Computed values

- rhombohedral Sb<sub>2</sub>Te<sub>3</sub> in R-3m: PBE+D3(BJ) length of lattice vector a 4.272 Å, unit-cell edge length c 29.87 Å, calculated density 6.610 g/cm^3, mean nearest-neighbor separation 3.034 Å, minimum first-shell distance around Sb 3.006 Å, maximum first-shell Sb–neighbour separation r<sub>max</sub> 3.149 Å; vs lab value: a = 4.25, c = 30.48 Å (hexagonal), density = 6.52 g/cm³
- ScSb3Se3Te3 in Cm, at 2 GPa: DFT (PBE) length of lattice vector a 14.08 Å, b 4.007 Å, unit-cell edge length c 10.24 Å, calculated density 5.925 g/cm^3, mean nearest-neighbor separation 2.762 Å, minimum first-shell distance around Sb 2.729 Å
- trigonal Ga<sub>5</sub>AlN<sub>4</sub>As<sub>2</sub> in P3m1: DFT (r2SCAN) length of lattice vector a 3.432 Å, unit-cell edge length c 17.25 Å, calculated density 5.484 g/cm^3, mean nearest-neighbor separation 2.019 Å
- Fe3CoNi8 in Pmmm: DFT (PBEsol) length of lattice vector a 3.472 Å, b 3.512 Å, unit-cell edge length c 10.40 Å, calculated density 9.111 g/cm^3, mean nearest-neighbor separation 2.449 Å, minimum first-shell distance around Fe 2.438 Å
- monoclinic Mg<sub>4</sub>CdZnAs<sub>4</sub> in Pm: DFT (PBEsol) length of lattice vector a 6.732 Å, b 4.192 Å, unit-cell edge length c 7.297 Å, calculated density 4.633 g/cm^3, mean nearest-neighbor separation 2.631 Å, interaxial angle β in the conventional cell 90.49 °
- orthorhombic RuCo<sub>2</sub>NiSi<sub>8</sub> in Pmmm: DFT (PBEsol) length of lattice vector a 3.757 Å, b 5.533 Å, unit-cell edge length c 7.591 Å, calculated density 5.286 g/cm^3, mean nearest-neighbor separation 2.315 Å
- Dy3NiAlS7 in P63: DFT (PBE) length of lattice vector a 9.541 Å, unit-cell edge length c 6.164 Å
- monoclinic WMo<sub>4</sub>As<sub>4</sub>P in Cm, ε<sub>biax</sub> = +0.8% in the (001) plane: DFT (PBEsol) length of lattice vector a 14.50 Å, b 3.318 Å, unit-cell edge length c 6.565 Å, calculated density 9.509 g/cm^3, mean nearest-neighbor separation 2.492 Å, minimum first-shell distance around P 2.447 Å
- AlBN2 in P3m1: DFT (PBE) length of lattice vector a 2.860 Å, unit-cell edge length c 9.391 Å, calculated density 3.285 g/cm^3, mean nearest-neighbor separation 1.665 Å, minimum first-shell distance around B 1.523 Å, maximum first-shell B–neighbour separation r<sub>max</sub> 1.733 Å
- tetragonal Pb<sub>2</sub>HfTiO<sub>6</sub> in P4/mmm, at a pressure of 3 GPa: DFT (PBEsol) length of lattice vector a 4.014 Å, unit-cell edge length c 7.944 Å, calculated density 9.560 g/cm^3, mean nearest-neighbor separation 2.126 Å
- tetragonal BiSc<sub>2</sub>InN<sub>4</sub> in P4/mmm, ε<sub>biax</sub> = -2% in the (001) plane: DFT (PBEsol) length of lattice vector a 4.582 Å, unit-cell edge length c 4.784 Å, calculated density 7.764 g/cm^3, mean nearest-neighbor separation 2.291 Å, minimum first-shell distance around Sc 2.291 Å, maximum first-shell Sc–neighbour separation r<sub>max</sub> 2.392 Å
- monoclinic La<sub>4</sub>CoO<sub>7</sub> in C2/m: PBE+U length of lattice vector a 13.29 Å, b 4.110 Å, unit-cell edge length c 9.313 Å, interaxial angle β in the conventional cell 132.9 °
- monoclinic HfZrSn<sub>2</sub>Se<sub>8</sub> in C2, ε<sub>biax</sub> = -2% in the (010) plane: DFT (PBEsol) length of lattice vector a 7.991 Å, b 11.11 Å, unit-cell edge length c 7.994 Å, calculated density 5.330 g/cm^3, mean nearest-neighbor separation 2.529 Å, minimum first-shell distance around Sn 2.552 Å
- tetragonal Ba<sub>2</sub>ZrTiO<sub>6</sub> in P4/mmm: DFT (PBEsol) length of lattice vector a 4.094 Å, unit-cell edge length c 8.117 Å, calculated density 6.223 g/cm^3, mean nearest-neighbor separation 2.168 Å
- Cu3Au-type PtNi<sub>3</sub>, at a pressure of 4 GPa: DFT (PBE) length of lattice vector a 3.632 Å, calculated density 12.87 g/cm^3, mean nearest-neighbor separation 2.568 Å, minimum first-shell distance around Pt 2.568 Å, maximum first-shell Pt–neighbour separation r<sub>max</sub> 2.568 Å, change in cell volume -1.840 %; vs lab value: PtNi3 (L1_2, Pm-3m) at ambient pressure: a = 3.65 Å
- monoclinic AsSb<sub>3</sub>Se<sub>3</sub>Te<sub>3</sub> in Cm, at a pressure of 2 GPa: PBE+D3(BJ) length of lattice vector a 14.23 Å, b 3.990 Å, unit-cell edge length c 9.404 Å, calculated density 6.601 g/cm^3, mean nearest-neighbor separation 2.706 Å, minimum first-shell distance around As 2.567 Å